DFT results

| Crystal | Case | Theory | Remark | Interatomic distance from the attacked Na center to the leaving-group O [Å] | Distance between the attacked Na and the F of the molecule [Å] | d(F_molecule–H_transferred) [Å] | O···H distance (leaving atom to transferred atom) [Å] |
|---|---|---|---|---|---|---|---|
| Na₂Si₂O₅ glass | reaction Na-O + HF → Na-F + H-O of one molecule with one Na-O bond, at one 2.2 Å bond picked for a low transition state and for a low product, with the attacked Na bonded to 3 O, and the leaving O to 1 Si and 2 Na at angles of 87° and 145° to the bond, in the product | r²SCAN+rVV10 | a learned potential made the glass; other bonds change too; the molecule falls apart with no barrier | 3.28 | 2.15 | 3.04 | 0.97 |